Computed values

When the (110) surface of Rb2IrO2F4 in C2/m (10.3 Å film) is calculated with DFT-LDA, the workfunction is 4.05 eV.